DFT results

amorphous Si53Y34Ca7Sr6 oxynitride with 17% N by DFT-r2SCAN (remark: a learned potential made the glass) → static dielectric constant 10.8
Zr28.7Ti4.7O66.7 glass by DFT-r2SCAN (remark: a learned potential made the glass) → static dielectric constant 23.1
Hf–Y–O–N glass (20.5 at.% Hf, 17.5 at.% Y, 51.5 at.% O and 10.5 at.% N) by DFT-r2SCAN (remark: a learned potential made the glass) → static dielectric constant 21.4
Si–Y–Ca–O–N glass (32 at.% Si, 6.6 at.% Y, 2.5 at.% Ca, 24.2 at.% O and 34.8 at.% N) by DFT-r2SCAN (remark: a learned potential made the glass) → static dielectric constant 9.84
a-In0.64Ge0.18Sn0.18O1.68 by DFT-r2SCAN (remark: a learned potential made the glass) → static dielectric constant 14.5
amorphous Si61Y39 oxynitride with 17% N by DFT-r2SCAN (remark: a learned potential made the glass) → static dielectric constant 10.4
Si–Mg–O–N glass (25.1 at.% Si, 18.2 at.% Mg, 33.5 at.% O and 23.3 at.% N) by DFT-r2SCAN (remark: a learned potential made the glass) → static dielectric constant 8.99
SiN1.222 glass (mass density 2.775 g cm⁻³) by DFT-r2SCAN (remark: a learned potential made the glass) → static dielectric constant 9.04
B18.7Si9.2P7.4O64.8 glass by DFT-r2SCAN (remark: a learned potential made the glass) → static dielectric constant 4.00
Ta23.8La4Al2.7O69.5 glass by DFT-r2SCAN (remark: a learned potential made the glass) → static dielectric constant 16.6
amorphous Y50Zr50 oxide by DFT-r2SCAN (remark: a learned potential made the glass) → static dielectric constant 21.8
Si–Al–O–N glass (37.8 at.% Si, 4.7 at.% Al, 7.5 at.% O and 50.1 at.% N) by DFT-r2SCAN (remark: a learned potential made the glass) → static dielectric constant 8.86
amorphous Ge14Sb11Te75 by DFT-r2SCAN (remark: a learned potential made the glass) → static dielectric constant 37.9
GeSiAsSe glass (atomic ratio Ge:Si:As:Se = 17:15:8:60) by DFT-r2SCAN (remark: a learned potential made the glass) → static dielectric constant 8.37
Al15.4Zn13.8Sn11.3O59.5 glass by DFT-r2SCAN (remark: a learned potential made the glass) → static dielectric constant 11.9
Hf10Te23.3O66.7 glass by DFT-r2SCAN (remark: a learned potential made the glass) → static dielectric constant 17.1